With a collision-limit estimate on CCSD(T)//PBE0-D3(BJ), we obtain for the gas-phase reaction AlCl3(thf) → AlCl3 + THF (thf: tetrahydrofuran) (remark: not checked against measurements) a log10 of the upper limit to the high-pressure-limit rate constant (s⁻¹) at 200 °C of 1.3, a log10 of the upper limit to the high-pressure-limit rate constant (s⁻¹) at 300 °C of 4.2 and a log10 of the upper limit to the high-pressure-limit rate constant (s⁻¹) at 400 °C of 6.3.